1. alpha-Al2O3 (R-3c), Hf on Al's site next to Hf on Al's site, charge +1, spin 1/2, about D3 symmetry, nucleus: O with 4 Al at 1.81 to 1.98 Å, 4.49 Å from the atom with the most spin, mean of 6 alike: r2SCAN on HSE06 geometries (remark: in a test radical the isotropic part was over 25% off the all-electron value) isotropic ¹⁷O hyperfine constant A_iso -1.29 MHz, axial component of the ¹⁷O hyperfine tensor, (A∥ − A_iso)/2 -0.27 MHz
2. ordered Hf₀.₅Zr₀.₅O₂ (No. 7), scandium incorporated on the hafnium sublattice neighboring lanthanum incorporated on the hafnium sublattice, polar orthorhombic phase, Hf and Zr in alternate (001) planes, charge -1, spin 1/2, about C1 symmetry, nucleus: O with 1 O at 2.08 Å, 2 Zr at 2.17 to 2.29 Å, 1 Hf at 2.20 Å and 1 Sc at 2.31 Å, 2.08 Å from the atom with the most spin: DD-PBE0 on HSE06 geometries (remark: this charge is never the stable one) isotropic ¹⁷O hyperfine constant A_iso -77.2 MHz, axial component of the ¹⁷O hyperfine tensor, (A∥ − A_iso)/2 -65.1 MHz, ¹⁷O CQ -6.43 MHz, site spin magnetisation (Voronoi-cell integration) 0.401 electrons
3. anatase TiO₂, yttrium incorporated on the titanium sublattice neighboring nitrogen incorporated on the oxygen sublattice, charge -1, spin 1/2, about C2v symmetry, nucleus: O with 2 Ti at 1.85 to 1.93 Å and 1 Y at 2.14 Å, 2.73 Å from the atom with the most spin, mean of 2 alike: r2SCAN on HSE06 geometries (remark: this charge is never the stable one; in a test radical the isotropic part was over 25% off the all-electron value) isotropic ¹⁷O hyperfine constant A_iso -0.46 MHz, axial component of the ¹⁷O hyperfine tensor, (A∥ − A_iso)/2 0.66 MHz
4. wurtzite ZnO (No. 186), sodium incorporated on the zinc sublattice neighboring lithium incorporated on the zinc sublattice, charge -1, spin 1/2, about C1 symmetry, nucleus: O with 2 Zn at 1.99 to 2.01 Å, 1 Li at 2.04 Å and 1 Na at 2.28 Å, with the most spin: DD-PBE0 on HSE06 geometries isotropic ¹⁷O hyperfine constant A_iso -46.6 MHz, axial component of the ¹⁷O hyperfine tensor, (A∥ − A_iso)/2 -123 MHz, ¹⁷O CQ -14.0 MHz, site spin magnetisation (Voronoi-cell integration) 0.832 electrons
5. monoclinic ZrO₂ (No. 14), oxygen vacancy neighboring strontium incorporated on the zirconium sublattice, charge +1, spin 1/2, on the O site with 3 Zr at a mean 2.09 Å, about C1 symmetry, nucleus: O with 4 Zr at 2.17 to 2.27 Å, 2.82 Å from the atom with the most spin: hybrid DFT (HSE06) (remark: this charge is never the stable one) isotropic ¹⁷O hyperfine constant A_iso -4.22 MHz, axial component of the ¹⁷O hyperfine tensor, (A∥ − A_iso)/2 -3.56 MHz, ¹⁷O CQ -0.87 MHz, η 0.85, site spin magnetisation (Voronoi-cell integration) 0.019 electrons, s contribution to the site's PAW-sphere spin magnetisation 0.001 electrons
6. hexagonal La₂O₃, oxygen vacancy neighboring nitrogen incorporated on the oxygen sublattice, charge 0, spin 1/2, on the O site with 6 La at a mean 2.73 Å and the O site with 4 La at a mean 2.39 Å, about Cs symmetry, nucleus: O with 4 La at 2.30 to 2.45 Å, 2.3 Å from the atom with the most spin: r2SCAN on HSE06 geometries (remark: in a test radical the isotropic part was over 25% off the all-electron value) isotropic ¹⁷O hyperfine constant A_iso -5.11 MHz, axial component of the ¹⁷O hyperfine tensor, (A∥ − A_iso)/2 -0.76 MHz
7. MgO (Fm-3m), F on O's site next to F on O's site, charge +1, spin 1/2, about D2h symmetry, nucleus: O with 6 Mg at 2.02 to 2.14 Å, 2.02 Å from the atom with the most spin, mean of 4 alike: hybrid DFT (HSE06) (remark: this charge is never the stable one) isotropic ¹⁷O hyperfine constant A_iso -22.4 MHz, axial component of the ¹⁷O hyperfine tensor, (A∥ − A_iso)/2 -0.61 MHz, site spin magnetisation (Voronoi-cell integration) 0.006 electrons, s contribution to the site's PAW-sphere spin magnetisation 0.002 electrons, p-projected spin magnetization within the atom's PAW sphere 0.002 electrons
8. rutile GeO2 (P42/mnm), Co on Ge's site, charge -2, spin 3/2, about D2h symmetry, nucleus: O with 2 Ge at 1.81 Å and 1 Co at 2.01 Å, 2.01 Å from the atom with the most spin, mean of 4 alike: r2SCAN on HSE06 geometries (remark: in a test radical the isotropic part was over 25% off the all-electron value) isotropic ¹⁷O hyperfine constant A_iso -19.3 MHz, axial component of the ¹⁷O hyperfine tensor, (A∥ − A_iso)/2 -2.91 MHz
9. cubic Y2O3 (Ia-3), Sc on Y's site, charge +1, spin 1/2, on the Y site with 6 O at a mean 2.28 Å, about C1 symmetry, nucleus: O with 1 Sc at 2.18 Å and 3 Y at 2.27 to 2.38 Å, 2.85 Å from the atom with the most spin: r2SCAN on HSE06 geometries (remark: in a test radical the isotropic part was over 25% off the all-electron value) isotropic ¹⁷O hyperfine constant A_iso -11.9 MHz, axial component of the ¹⁷O hyperfine tensor, (A∥ − A_iso)/2 -13.6 MHz
10. zircon (ZrSiO₄), yttrium incorporated on the zirconium sublattice neighboring phosphorus incorporated on the silicon sublattice, charge +1, spin 1/2, about Cs symmetry, nucleus: O with 1 Si at 1.59 Å, 1 Zr at 2.14 Å and 1 Y at 2.35 Å, 2.52 Å from the atom with the most spin: PBEsol on HSE06 geometries isotropic ¹⁷O hyperfine constant A_iso -0.61 MHz, axial component of the ¹⁷O hyperfine tensor, (A∥ − A_iso)/2 -6.47 MHz, ¹⁷O CQ -2.46 MHz, site spin magnetisation (Voronoi-cell integration) 0.041 electrons
11. monoclinic HfO2 (P21/c), Nb on Hf's site next to a vacancy of O, charge -3, spin 1, on the O site with 3 Hf at a mean 2.08 Å, about C1 symmetry, nucleus: O with 2 Hf at 1.98 to 2.05 Å and 1 Nb at 2.17 Å, 2.17 Å from the atom with the most spin: r2SCAN on HSE06 geometries (remark: the ground state is unsure; in a test radical the isotropic part was over 25% off the all-electron value) isotropic ¹⁷O hyperfine constant A_iso -0.11 MHz, axial component of the ¹⁷O hyperfine tensor, (A∥ − A_iso)/2 0.83 MHz
12. hafnon (HfSiO₄), oxygen vacancy neighboring lanthanum incorporated on the hafnium sublattice, charge -2, spin 1/2, about Cs symmetry, nucleus: O with 1 Si at 1.62 Å, 1 Hf at 2.08 Å and 1 La at 2.48 Å, 5.16 Å from the atom with the most spin, mean of 2 alike: PBEsol on HSE06 geometries isotropic ¹⁷O hyperfine constant A_iso -8.51 MHz, axial component of the ¹⁷O hyperfine tensor, (A∥ − A_iso)/2 -1.84 MHz, ¹⁷O CQ -3.59 MHz, site spin magnetisation (Voronoi-cell integration) 0.027 electrons
13. rutile SnO₂ (No. 136), nitrogen incorporated on the oxygen sublattice neighboring indium incorporated on the tin sublattice, charge +3, spin 1/2, about C1 symmetry, nucleus: O with 1 N at 1.34 Å and 2 Sn at 2.16 to 2.35 Å, 1.34 Å from the atom with the most spin: r2SCAN on HSE06 geometries (remark: in a test radical the isotropic part was over 25% off the all-electron value) isotropic ¹⁷O hyperfine constant A_iso -34.9 MHz, axial component of the ¹⁷O hyperfine tensor, (A∥ − A_iso)/2 -36.3 MHz
14. bixbyite In2O3 (Ia-3), Mo on In's site next to interstitial F, charge +1, spin 1/2, on the In site with 6 O at a mean 2.19 Å, about C1 symmetry, nucleus: O with 1 Mo at 1.94 Å and 3 In at 2.27 to 2.31 Å, 1.94 Å from the atom with the most spin: PBEsol on HSE06 geometries isotropic ¹⁷O hyperfine constant A_iso 0.71 MHz, axial component of the ¹⁷O hyperfine tensor, (A∥ − A_iso)/2 -7.20 MHz, ¹⁷O CQ 2.46 MHz, site spin magnetisation (Voronoi-cell integration) 0.050 electrons
15. beta-Ga2O3 (C2/m), Fe on Ga's site next to Li on Ga's site, charge 0, spin 5/2, on the Ga site with 4 O at a mean 1.84 Å and the Ga site with 6 O at a mean 2.00 Å, about C1 symmetry, nucleus: O with 2 Ga at 1.83 to 1.98 Å and 1 Fe at 1.94 Å, 1.94 Å from the atom with the most spin: PBEsol on HSE06 geometries (remark: not a gapped ground state in this method) isotropic ¹⁷O hyperfine constant A_iso -12.6 MHz, axial component of the ¹⁷O hyperfine tensor, (A∥ − A_iso)/2 -1.45 MHz, ¹⁷O CQ 4.62 MHz, site spin magnetisation (Voronoi-cell integration) 0.162 electrons
16. alpha-quartz SiO₂ (No. 154), oxygen interstitial neighboring hafnium incorporated on the silicon sublattice, charge +2, spin 1, about C1 symmetry, nucleus: O with 1 O at 1.22 Å and 1 Si at 1.90 Å, 1.22 Å from the atom with the most spin: r2SCAN on HSE06 geometries (remark: in a test radical the isotropic part was over 25% off the all-electron value) isotropic ¹⁷O hyperfine constant A_iso -58.1 MHz, axial component of the ¹⁷O hyperfine tensor, (A∥ − A_iso)/2 32.8 MHz